Computed values

According to HSE06, Si on Hf's site next to Zr on Hf's site in monoclinic HfO2 (space group P21/c) (charge +1, spin 1/2, about C1 symmetry, nucleus: Hf with 7 O at 2.02 to 2.39 Å, 2.07 Å from the atom with the most spin) (remark: the isotropic part lacks core polarization) has a smallest-magnitude principal value of the ¹⁷⁷Hf hyperfine tensor of -21.5 MHz, a ¹⁷⁷Hf A-tensor eigenvalue of intermediate magnitude of -22.3 MHz and a hafnium-177 hyperfine interaction tensor eigenvalue farthest from zero of -24.9 MHz.